| Crystal | Symmetry | Case | Method | Remark | Result |
|---|---|---|---|---|---|
| SnSi3Ge4 | P3m1 | - | r2SCAN+rVV10 | - | ΔEf 0.08 eV/atom |
| K2NaGaI4 | P2/m | - | PET-OMat-S (machine-learned potential) | - | bulk modulus 13 GPa |
| HfSn2GeO8 | C2/m | on the lattice of HfTi2GeO8 | r²SCAN | - | calculated E_gap 3.64 eV |
| Ni2PtMn | P4/mmm | - | optB88-vdW | - | volume per atom 12.6 Å^3/atom |
| Ta4GaZnC2 | P-6m2 | - | PET-OMat-S (machine-learned potential) | - | volume per atom 14.5 Å^3/atom |
| Ga4Te3Se | P3m1 | +2.25% shear strain between [0001] and [11-20] | r2SCAN+D3(BJ) | - | E_strain 0.380 meV atom⁻¹; shearing stress 0.183 GPa |
| Ti2TaAl5 | Pmmm | - | HSE06 | doubtful: it includes the strain energy of another functional's geometry | ΔEf -0.44 eV/atom |
| Sr2Sb2O2S3 | C2/m | - | PBEsol+D3(BJ) | - | effective mass of electrons 0.35 mₑ |